Calculations on Ca6Mn5O15 in R32 with r²SCAN yield a net magnetization of 0.04 Bohr magnetons per atom. With PET-OMAD-S (machine-learned potential), we obtain for TiN (+0.75% biaxial strain parallel to (001)) a lowest optical-branch frequency at the BZ center (negative for an imaginary mode) of 512.2 cm-1. With PBE, we obtain for a freestanding sheet of Sb2Te3 (in-plane εxx = εyy = -3%) (remark: without LO-TO splitting) a highest optical phonon frequency at Γ of 181 cm-1. With PBE, we obtain for BaSrMg4Bi4 in P-3m1 (-1.2% uniaxial strain along [1-100]) an avg. transverse strain εT of 0.311 %. With PET-OMat-S+D3(BJ) (machine-learned potential), we obtain for α-Si3N4 in P31c, #159 (-1.2% [0001] uniaxial strain) a total energy per atom referenced to zero strain of 1.862 meV per atom and a uniaxial stress (tension positive) of -4.730 GPa. Calculations on NbSiC2 in R3m, #160 with PBEsol yield a calculated VBM–CBM gap of 0.00 eV. With PBE, we obtain for ordered In0.4Ga0.6P in R3m, #160 a calculated VBM–CBM gap of 0.67 eV. As measured, In0.4Ga0.6P (alloy, F-43m) has an optical gap of 1.85 eV (approximate, 3.5-4 nm film made by ion implantation on GaP(111), optical absorption). Calculations on TiVO4 in Pmn21, #31 with SCAN yield a density of states within about 0.4 eV of the Fermi energy of 0.273 states/eV per atom, a degree of spin polarisation around EF of 99.64 % and a maximum site-projected spin moment of 1.074 μ_B.